r2SCAN+rVV10 predicts that VI2 (space group R-3m) has a magnetic moment of 0.0 Bohr magnetons per atom. r²SCAN gives PbGeTeO6 (space group P312, No. 149) a volume per atom of 14 Å³/atom. spin-polarised G0W0 from HSE06 gives BeFe2(SO4)F4 (space group Amm2) (start: HSE06) an E(lowest unoccupied d) − E_CBM (G₀W₀/HSE06) of 0.00 eV. HSE06 gives LuCuS2 (space group Pnma, No. 62) a computed Eg of 2.7 eV.